First-principles data

Q: What does ωB97M-V without VV10//ωB97X-D3(BJ) give for gaseous GaHCl (name: chlorohydridogallium)?
A: The dipole moment is 2.10 D.